DFT results

Task: estimate the r2SCAN result for PdAu5Zn6 (Cmmm).
Answer: N(EF) 0.25 per eV per atom